r2SCAN+rVV10 predicts that a neutral Ge interstitial (Geᵢ) in SnGe₁₁ [Pmm2] (supercell size: 24 atoms, chemical potential limit: Ge-rich) (remark: doubtful: it includes the strain energy of another functional's geometry) has an energy of formation of 3.81 eV.